Calculated properties

r2SCAN run on Ta4NbC4H (#87) finished: ρ_calc = 13.11 g/cm³, atomization energy per atom = 7.75 eV/atom, DOS(EF) = 0.257 per eV per atom
HSE06 run on LiRhSe2 (R-3m) finished: theoretical Eg^dir = 1.80 eV
HSE06 run on rubidium indium oxide Rb4In2O3 (#12) finished: theoretical Eg^dir = 1.40 eV
r2SCAN+rVV10 run on CaPt (Pm-3m), (110) surface finished: work function Φ = 3.38 eV
r2SCAN run on lanthanum indium sulfide LaInS3 (#62) finished: E_f = -1.63 eV/atom
HSE (33% exact exchange) defect energies in mass action run on GaAs–20% GaP solid solution with 10^19.9 cm⁻³ Be doping, grown at 1000 °C (anion share 0.53) finished: log10 of the solubility limit in cm⁻³ = 20.23
r2SCAN+rVV10 run on intermetallic BaBi2 (#63), (010) slab, terminated at a different atomic plane finished: surface energy γ = 0.85 J m-2
r2SCAN run on bismuth thorium nitride BiTh2N2 (#139) finished: E_f = -1.73 eV/atom
Our DFT code (PBEsol) run on Si: the Si(001) surface with 1 N, 3 P and 2 H added, and 3 Si removed, structure 6327b1 finished: energy relative to the starting structure = 0.53 eV
r2SCAN+rVV10 run on magnesium gallium chloride MgGaCl3 (#148) finished: ρ_calc = 2.61 g/cm³, E_hull (compound itself excluded from the hull) = 106 meV atom⁻¹, atomization energy per atom = 3.37 eV/atom
r2SCAN+rVV10 run on lead tin fluoride PbSnF6 (#148) finished: net spin moment = 0.00 μB per atom
r2SCAN+rVV10 run on Er2Se2S (#71) finished: E_f = -2.23 eV/atom
Our DFT code (PBE, five facets) run on PdBe (B2) with the Be-richness parameter set to 0.15 finished: average electronic work function (EWF) = 4.65 eV, spread in work function = 153 meV, mean value of the surface stress = 2.46 N/m
Our DFT code (r2SCAN) run on BP containing 10^19.6 Be atoms/cm³, grown at 1100 °C and anion richness 0.5 (0 = anion-poor, 1 = anion-rich) finished: log₁₀ of the valence-band hole concentration in cm⁻³ = 19.60, acceptor depth = 0.0727 eV, log10 of the solubility limit in cm⁻³ = 19.13, thermodynamic supersaturation = 0.247 eV
r2SCAN run on CuScSe2 (C2/m) finished: E_f = -1.29 eV/atom
r2SCAN+rVV10 run on LiYTe2 (P-3m1) finished: E_f = -1.53 eV/atom
optB86b-vdW run on Ga2Al2SeS5 (#7) finished: E_f = -0.89 eV/atom
r2SCAN+rVV10 run on Tl2HgO2 (I4/mmm) finished: volume per atom = 21.0 Å^3/atom
Our DFT code (r2SCAN) run on 4H-SiC crystal grown in hydrogen (10^−1 bar, 2200 °C, anion share 0.9) with B incorporated at 10^18.8 cm⁻³ (remark: hydrogen from H2 or its compound with the anion, whichever gives it the lower chemical potential; in holes, at the solubility limit) finished: log10 of the doping limit in cm⁻³ = 19.15
r2SCAN run on YGaGeO5 (#55) finished: volume per atom = 10.9 Å^3/atom
Our DFT code (r2SCAN) run on Ge, doped with 10^20.3 cm⁻³ Ga, grown at 700 °C finished: log₁₀ of the valence-band hole concentration in cm⁻³ = 20.30
PBE run on intermetallic LiAc2Ir3 (#166), (0001) slab, terminated at a different atomic plane finished: surface energy γ = 1.01 J m-2
VASP (HSE06) run on +2%-strained Si(111) with a 1:1:1 mixed CH3/F/H termination finished: ionization energy = 5.06 eV, electron affinity χ = 4.03 eV
r2SCAN run on Ni3Bi2S2 (C2/m) finished: ρ_calc = 8.48 g/cm³, E_hull (compound itself excluded from the hull) = -10 meV atom⁻¹, atomization energy per atom = 3.81 eV/atom, DOS(EF) = 0.29 per eV per atom [expt.: Ni3Bi2S2 (parkerite, Pmc21): density = 8.4 g/cm³]
r2SCAN+rVV10 run on RaCaSbH (#129) finished: net spin moment = 0.00 μB per atom
r2SCAN run on LiHCO3 (C2) finished: net spin moment = 0.00 μB per atom
PBE run on half-Heusler LaPtBi, (210) slab finished: surface energy γ = 0.85 J m-2
r2SCAN+rVV10 run on barium lutetium selenide BaLu2Se4 (#62) finished: ρ_calc = 6.94 g/cm³, E_hull (compound itself excluded from the hull) = -68 meV atom⁻¹, atomization energy per atom = 5.42 eV/atom [expt.: density = 6.97 g/cm³ (CaFe2O4 type, X-ray)]
r2SCAN+rVV10 run on SrZrTeO6 (#149), (10-11) slab (remark: may be polar) finished: surface energy γ = 1.12 J m-2
RPBE run on nickel platinum germanide NiPtGe (#62), compare: structure finished: volume V from the Hammer–Hansen–Nørskov functional (RPBE) = 14.26 Å^3/atom, RPBE enthalpy of formation ΔHf at 0 K = -0.332 eV/atom
Our DFT code (PBEsol) run on ZrO2: monoclinic ZrO2 with 1 H added, in charge state +1, structure 64a1bb finished: energy relative to the starting structure = -0.54 eV
r2SCAN+rVV10 run on calcite-type LuBO3, (10-14) slab finished: surface energy γ = 1.17 J m-2